At the r2SCAN with HSE06 band edges level, a film of Cr₃Si on GaP (110) (remark: this method failed a lab check: a barrier's change between two contacts on one III–V crystal; this method failed a lab check: a barrier's change between two nitrides or other such compounds on Si or Ge) shows an n-type Schottky barrier height of 1.14 eV and a p-type Schottky barrier height of 1.10 eV.
According to HSE06 + spin-orbit coupling, the InAs₁₋ₓSbₓ (x = 0.125)/In₀.₁₈₇₅Al₀.₈₁₂₅As₀.₄₃₇₅Sb₀.₅₆₂₅ interface, pseudomorphic on In₀.₇₅Al₀.₂₅As(001) has a CBO (In₀.₁₈₇₅Al₀.₈₁₂₅As₀.₄₃₇₅Sb₀.₅₆₂₅ relative to InAs₀.₈₇₅Sb₀.₁₂₅) of 1.22 eV, a VBO (InAs₀.₈₇₅Sb₀.₁₂₅ relative to In₀.₁₈₇₅Al₀.₈₁₂₅As₀.₄₃₇₅Sb₀.₅₆₂₅) of 0.151 eV, a calculated band gap E_g of InAs₀.₈₇₅Sb₀.₁₂₅ of 0.139 eV and a calculated band gap E_g of In₀.₁₈₇₅Al₀.₈₁₂₅As₀.₄₃₇₅Sb₀.₅₆₂₅ of 1.51 eV.
At the r2SCAN+rVV10 with HSE06 band edges level, the cubic MgAl₂O₄ (111)/orthorhombic Ca₂SnO₄ (010) interface shows a VBO (MgAl₂O₄ relative to Ca₂SnO₄) of -1.10 eV and a CBO (MgAl₂O₄ relative to Ca₂SnO₄) of 1.70 eV.
According to r2SCAN+rVV10 with HSE06 band edges, the trigonal La₂O₃ (011̄1)/SnSe (100) [Pnma] interface has a VBO (La₂O₃ relative to SnSe) of -2.10 eV and a CBO (La₂O₃ relative to SnSe) of 2.19 eV.
According to r2SCAN+rVV10, orthorhombic Tl₂BeF₄ (001) on an orthorhombic CsPbBr₃ (010) substrate has a work of separation of 0.336 J/m², a smallest cross-interface atomic separation of 2.51 Å and a dipole potential step across the interface of -1.11 eV.
At the r2SCAN+rVV10 level, Fm-3m SrTe(100) on Fm-3m RbBr(100) shows a work of separation of 0.514 J/m², a smallest cross-interface atomic separation of 3.27 Å and a dipole potential step across the interface of 1.34 eV.
At the r2SCAN+rVV10 level, Fm-3m CoSi2(111) on P21/c HfO2(10-1) shows a smallest cross-interface atomic separation of 1.69 Å and a dipole potential step across the interface of 1.52 eV.
At the r2SCAN+rVV10 with HSE06 band edges level, the cubic RbI (100)/rhombohedral Cs₂O (0001) interface shows a VBO (RbI relative to Cs₂O) of -3.52 eV and a CBO (RbI relative to Cs₂O) of -1.18 eV.
According to r2SCAN+rVV10, trigonal La₂O₃ (0001) on a fluorite ThO₂ (111) substrate has a work of separation of 2.17 J/m², a smallest cross-interface atomic separation of 2.38 Å and a dipole potential step across the interface of -0.812 eV.
At the r2SCAN+rVV10 with HSE06 band edges level, the PbFCl-type BaHCl (001)/hexagonal BN (0001) interface shows a VBO (BaHCl relative to BN) of 0.553 eV and a CBO (BaHCl relative to BN) of -0.531 eV.
At the r2SCAN meta-GGA level, Zn₃SiO₄(O₂) (space group C222₁) shows a cell volume per atom of 12.4 A^3/atom.
At the r2SCAN+rVV10 level, the interface between Rh (001) and monazite-structured LaPO₄ (010) (remark: this method failed a lab check: a work of adhesion's change between two substrates) shows a work of separation of 0.860 J/m², a W_ad (capped at 2γ_metal) of 0.856 J/m² and a contact angle of 136 degrees.
At the r2SCAN+rVV10 level, tetragonal BiOI (001) on a tetragonal HgI₂ (001) substrate shows a work of separation of 0.172 J/m², a smallest cross-interface atomic separation of 3.93 Å and a dipole potential step across the interface of 0.0117 eV.
At the HSE06 + spin-orbit coupling level, the GaAs₁₋ₓSbₓ (x = 0.5)/InₓAl₁₋ₓAs (x = 0.0625) interface, pseudomorphic on InP(001) shows a CBO (In₀.₀₆₂₅Al₀.₉₃₇₅As relative to GaAs₀.₅Sb₀.₅) of 0.152 eV, a VBO (GaAs₀.₅Sb₀.₅ relative to In₀.₀₆₂₅Al₀.₉₃₇₅As) of 0.767 eV, a calculated band gap E_g of GaAs₀.₅Sb₀.₅ of 0.741 eV and a calculated band gap E_g of In₀.₀₆₂₅Al₀.₉₃₇₅As of 1.66 eV.
According to r2SCAN+rVV10 with HSE06 band edges, the interface between Ni (001) and wolframite-structured InTaO₄ (010) has an n-type Schottky barrier height of 2.04 eV.
At the r2SCAN+rVV10 with HSE06 band edges level, the cubic BaF₂ (110)/cubic FeSi (110) interface shows a VBO (BaF₂ relative to FeSi) of -4.99 eV and a CBO (BaF₂ relative to FeSi) of 2.39 eV.